crystal	symmetry	system	theory	remark	result
cubic RuAg2 (111) surface	Fm-3m, cubic	film 7.2 angstroms in thickness	GGA-PBEsol	doubtful: it includes the strain energy of another functional's geometry	E_surf 0.9 J m⁻²
PtAu	P4/mmm	neutral Au vacancy, 32-atom cell	GGA-PBEsol	doubtful	DOS within ~0.4 eV of E_F 0.866 states/eV per atom
Sr2CoH6	Fm-3m	-	GGA-PBE	-	theoretical band gap E_g 0.0 eV
tetragonal Ga4AlPAs4 (100) surface	I-4m2, tetragonal	film 6.0 angstroms in thickness	GGA-PBEsol	-	ionization potential (IP) 5.1 eV
RuNiAl2	P4/mmm	(110) surface, 4.2 Å film	MACE-MPA-0 (machine-learned potential)	-	E_surf 2.0 J m⁻²
rhombohedral ordered Cd0.5Zn0.5S	R3m, rhombohedral	-	PET-OMAD-S (machine-learned potential)	-	formation energy from the elements -0.7 eV atom⁻¹
orthorhombic K2Mg2SbAs	Imma, orthorhombic	-	GGA-PBEsol	-	volume 29 Å³ per atom
orthorhombic WSSe	Imm2, orthorhombic	ultrathin sheet, 2L	rev-vdW-DF2	-	ionization potential (IP) 5.1 eV